Computed values

DD-RSH-CAM with spin-orbit coupling predicts that GeO2 (C2/m) has a calculated E$_{g}$^dir − E$_{g}$ (DD-RSH-CAM) of 0.15 eV. DD-RSH-CAM with spin-orbit coupling predicts that SrCO3 (P-62m) has a calculated E$_{g}$^dir − E$_{g}$ (DD-RSH-CAM) of 0.05 eV.